- alpha-quartz silica (P3₂21, #154), Ag at an interstitial site (Agᵢ), energetically preferred configuration in each charge state: HSE (remark: not checked against measurements) relaxation volume in charge state +1 with the Fermi level at the valence band maximum 20.1 Å3, Ω_rel for q = +1 with E_F at the conduction-band minimum 36.9 Å3, linear strain dependence of the formation energy under in-plane biaxial tension on (001), defect charge +1, Fermi level pinned at the valence band edge -91 meV/%, lowest slope of formation energy vs. tensile strain among defect orientations, uniaxial stress along [100], charge +1, Fermi level at the valence band maximum -60 meV/%, formation energy change per unit tensile strain under [100] uniaxial stress, highest value over orientations, q = +1, E_F at the valence band maximum -14 meV/%
- A-lanthanum oxide, interstitial O (Oᵢ), energetically preferred configuration in each charge state: r²SCAN (remark: not checked against measurements) relaxation volume in charge state -2 with the Fermi level at the valence band maximum 9.1 Å3, Ω_rel for q = -2 with E_F at the conduction-band minimum 8.5 Å3, linear strain dependence of the formation energy under in-plane biaxial tension on (001), defect charge -2, Fermi level pinned at the valence band edge -208 meV/%, dE_f/dε (uniaxial stress ∥ [100], tensile ε > 0, q = -2, E_F = E_VBM) -40 meV/%
- diamond cubic silicon, Co at an interstitial site (Coᵢ), energetically preferred configuration in each charge state: DD-r²SCAN relaxation volume in charge state +1 with the Fermi level at the valence band maximum 3.6 Å3, Ω_rel for q = +1 with E_F at the conduction-band minimum 0.9 Å3, linear strain dependence of the formation energy under in-plane biaxial tension on (001), defect charge +1, Fermi level pinned at the valence band edge -28 meV/%, dE_f/dε (uniaxial stress ∥ [110], tensile ε > 0, q = +1, E_F = E_VBM) -13 meV/%
- HfO2 (Pca21), interstitial Si, in the lowest form on its migration path: HSE (remark: a rival form or path lies close; not checked against measurements) relaxation volume in charge state 0 13.0 Å3
- rutile tin dioxide, O vacancy next to Cl at the O position (V_O–Cl_O), ground-state configuration along the migration path: r²SCAN (remark: a rival form or path lies close; not checked against measurements) relaxation volume in charge state +3 with the Fermi level at the valence band maximum 11.5 Å3, Ω_rel for q = +3 with E_F at the conduction-band minimum 37.2 Å3
- hcp Ru (P63/mmc), Co on Ru's site next to a vacancy of Ru, in the lowest form on its migration path: r²SCAN (remark: a rival form or path lies close; the same calculation in PBEsol missed its lab check) Ω_rel -6.0 Å3
- MnP-type NiSi (Pnma), In on Si's site: r²SCAN (remark: not checked against measurements) Ω_rel 9.3 Å3, formation energy sensitivity to equibiaxial tensile strain in the (001) plane, ∂E_form/∂ε -107 meV/%, dE_f/dε (uniaxial stress ∥ [100], tensile ε > 0) -49 meV/%
- θ-copper dialuminide, S at the Cu position (S_Cu): RPBE (remark: not checked against measurements) Ω_rel 9.3 Å3, formation energy sensitivity to equibiaxial tensile strain in the (001) plane, ∂E_form/∂ε -30 meV/%, minimum ∂E_form/∂ε over orientations, uniaxial tension along [100] with lateral relaxation -27 meV/%, rate of change of the formation energy with uniaxial-stress tensile strain along [100], highest value over orientations 7 meV/%
- bixbyite indium oxide (Ia3̄, #206), Mo at the In position (Mo_In), energetically preferred configuration in each charge state: HSE (remark: an unsure charge correction; not checked against measurements) relaxation volume in charge state +3 with the Fermi level at the valence band maximum 1.3 Å3, Ω_rel for q = +3 with E_F at the conduction-band minimum 19.1 Å3
- 4H-silicon carbide, O at the C position next to B at the C position (O_C–B_C), energetically preferred configuration in each charge state: DD-r²SCAN (remark: not checked against measurements) relaxation volume in charge state 0 6.4 Å3, slope of the defect formation energy versus biaxial strain in the (001) plane (tensile positive) for charge state 0 -236 meV/%, lowest slope of formation energy vs. tensile strain among defect orientations, uniaxial stress along [100], charge 0 -138 meV/%, strain derivative of the defect formation energy for uniaxial stress along [100] (tensile strain positive), charge state 0, maximum over defect orientations -7 meV/%
- copper (Fm3̄m, #225), Ti substitutional (Ti_Cu): r²SCAN defect relaxation volume (216-site supercell) 5.3 Å3, separation between the defect atom and its nearest Cu neighbour 2.57 Å, Q_Bader(Ti), defect atom 1.39 e
- B2 ruthenium aluminide, Be at the Al position (Be_Al): GGA-PBEsol (remark: not checked against measurements) Ω_rel -4.6 Å3, formation energy sensitivity to equibiaxial tensile strain in the (001) plane, ∂E_form/∂ε 66 meV/%, dE_f/dε (uniaxial stress ∥ [100], tensile ε > 0) 22 meV/%
- Au (Fm-3m), Ti on Au's site next to a vacancy of Au, in the lowest form on its migration path: r²SCAN (remark: the same calculation in PBEsol missed its lab check) Ω_rel -9.0 Å3
- IGZO (P2/m, #10), Si at the Ga position next to N at the O position (Si_Ga–N_O), no cation disorder, lowest-energy defect geometry at each charge: DD-r²SCAN (remark: not checked against measurements) relaxation volume in charge state +2 with the Fermi level at the valence band maximum 4.6 Å3, Ω_rel for q = +2 with E_F at the conduction-band minimum 12.0 Å3, linear strain dependence of the formation energy under in-plane biaxial tension on (001), defect charge +2, Fermi level pinned at the valence band edge 129 meV/%, dE_f/dε (uniaxial stress ∥ [100], tensile ε > 0, q = +2, E_F = E_VBM) 5 meV/%
- nickel (Fm3̄m, #225), diffusion of interstitial N, ferromagnetic, highest transition state on the 3D diffusion path, N with 4 Ni neighbors: RPBE (remark: rough, from a coarse k-mesh) Ω_rel 9.6 Å3
- bcc tungsten, Al substitutional (Al_W): r²SCAN (remark: the same calculation in PBEsol missed its lab check) Ω_rel -1.4 Å3, formation energy sensitivity to equibiaxial tensile strain in the (110) plane, ∂E_form/∂ε 33 meV/%, dE_f/dε (uniaxial stress ∥ [100], tensile ε > 0) 13 meV/%
- zinc-blende GaAs (F-43m), F on As's site, in its lowest form at each charge: DD-r²SCAN relaxation volume in charge state +2 with the Fermi level at the valence band maximum 8.6 Å3, Ω_rel for q = +2 with E_F at the conduction-band minimum 44.9 Å3, minimum dE_f/dε over defect orientations for biaxial tensile strain in the (001) plane, q = +2, E_F at the VBM -68 meV/%, (dE_f/dε_∥)_max over orientations, (001) biaxial strain, tension positive, q = +2, E_F = E_VBM -2 meV/%, lowest slope of formation energy vs. tensile strain among defect orientations, uniaxial stress along [110], charge +2, Fermi level at the valence band maximum -44 meV/%, formation energy change per unit tensile strain under [110] uniaxial stress, highest value over orientations, q = +2, E_F at the valence band maximum 42 meV/%
- rhombohedral lanthanum aluminate (R3̄c, #167), H at an interstitial site next to a La vacancy (Hᵢ–V_La), energetically preferred configuration in each charge state: r²SCAN (remark: rough, as the host's stress is far from linear; not checked against measurements) relaxation volume in charge state -2 with the Fermi level at the valence band maximum 0.5 Å3, Ω_rel for q = -2 with E_F at the conduction-band minimum 2.4 Å3, linear strain dependence of the formation energy under in-plane biaxial tension on (001), defect charge -2, Fermi level pinned at the valence band edge 60 meV/%, lowest slope of formation energy vs. tensile strain among defect orientations, uniaxial stress along [100], charge -2, Fermi level at the valence band maximum -51 meV/%, formation energy change per unit tensile strain under [100] uniaxial stress, highest value over orientations, q = -2, E_F at the valence band maximum 46 meV/%
- C11b molybdenum disilicide, Al at the Si position (Al_Si): RPBE (remark: not checked against measurements) Ω_rel 2.1 Å3, formation energy sensitivity to equibiaxial tensile strain in the (001) plane, ∂E_form/∂ε 12 meV/%, dE_f/dε (uniaxial stress ∥ [100], tensile ε > 0) 4 meV/%
- θ-TaN (P-6m2), Sn on Ta's site: GGA-PBEsol (remark: a doubtful electronic state; not checked against measurements) Ω_rel 4.5 Å3, formation energy sensitivity to equibiaxial tensile strain in the (001) plane, ∂E_form/∂ε -84 meV/%, dE_f/dε (uniaxial stress ∥ [100], tensile ε > 0) -30 meV/%
- theta-alumina (C2/m, #12), Si at the Al position (Si_Al), energetically preferred configuration in each charge state: HSE (remark: not checked against measurements) relaxation volume in charge state -1 with the Fermi level at the valence band maximum 4.0 Å3, Ω_rel for q = -1 with E_F at the conduction-band minimum -3.3 Å3, linear strain dependence of the formation energy under in-plane biaxial tension on (001), defect charge -1, Fermi level pinned at the valence band edge -6 meV/%, dE_f/dε (uniaxial stress ∥ [100], tensile ε > 0, q = -1, E_F = E_VBM) -62 meV/%
- cubic Y2O3 (Ia-3), Si on Y's site next to interstitial H, in its lowest form at each charge: DD-r²SCAN (remark: not checked against measurements) relaxation volume in charge state +2 with the Fermi level at the valence band maximum -9.5 Å3, Ω_rel for q = +2 with E_F at the conduction-band minimum -0.2 Å3, minimum dE_f/dε over defect orientations for biaxial tensile strain in the (001) plane, q = +2, E_F at the VBM 48 meV/%, (dE_f/dε_∥)_max over orientations, (001) biaxial strain, tension positive, q = +2, E_F = E_VBM 127 meV/%, lowest slope of formation energy vs. tensile strain among defect orientations, uniaxial stress along [110], charge +2, Fermi level at the valence band maximum 3 meV/%, formation energy change per unit tensile strain under [110] uniaxial stress, highest value over orientations, q = +2, E_F at the valence band maximum 70 meV/%
- cobalt monosilicide (P2₁3, #198), S at the Si position (S_Si): r²SCAN defect relaxation volume (216-site supercell) 1.0 Å3, separation between the defect atom and its nearest Co neighbour 2.23 Å, Q_Bader(S), defect atom -0.69 e
- scandium trialuminide (Pm3̄m, #221), Ar at the Sc position (Ar_Sc): r²SCAN defect relaxation volume (216-site supercell) 12.2 Å3, separation between the defect atom and its nearest Al neighbour 2.92 Å, Q_Bader(Ar), defect atom -0.35 e